Task: estimate the DFT (r2SCAN) result for Al7 B12 (Immm) (NM calculation).
Answer: formation energy per atom -0.01 eV atom⁻¹

Q: What does DFT (r2SCAN) give for C3 O1 Ta2 Ti2 (R-3m)?
A: The formation energy per atom is -1.32 eV atom⁻¹.

Q: What does DFT (r2SCAN) give for BiOF (bismuthyl fluoride) (Pnma)?
A: The formation energy per atom is -1.90 eV atom⁻¹.

Q: What does rev-vdW-DF2 give for Bi1 O3 Tl3 (R3m)?
A: The formation energy per atom is -0.81 eV atom⁻¹.

Q: What does DFT (r2SCAN) give for Gd1 H2 O2 Y1 (I-42d)?
A: The formation energy per atom is -2.45 eV atom⁻¹.

Task: estimate the DFT (r2SCAN) result for YMgIn3SnN6 (P3).
Answer: formation energy per atom -0.49 eV atom⁻¹

Task: estimate the r²SCAN+U result for Fe1 Na1 O4 Pd1 (P2/m).
Answer: formation energy per atom -1.31 eV atom⁻¹

Q: What does r²SCAN+D4 give for Bi1 Hf1 (P4/nmm)?
A: The formation energy per atom is -0.24 eV atom⁻¹.

Task: estimate the DFT (r2SCAN) result for Ga2 Rh3 Yb1 (P6/mmm).
Answer: formation energy per atom -0.75 eV atom⁻¹

Task: estimate the DFT (r2SCAN) result for Sr3MgSi2O8 (tristrontium magnesium disilicate) (C2/c).
Answer: formation energy per atom -3.26 eV atom⁻¹
Experimentally, Sr3MgSi2O8 (P21/c) has a formation enthalpy of -1058.9 kcal/mol, or -3.28 eV/atom (298 K).

Q: What does DFT (r2SCAN) give for Be2Ta3N4 (P63/mmc)?
A: The formation energy per atom is -1.03 eV atom⁻¹.

Task: estimate the DFT (PBEsol) result for IrBeB3 (Pmn21).
Answer: formation energy per atom -0.19 eV atom⁻¹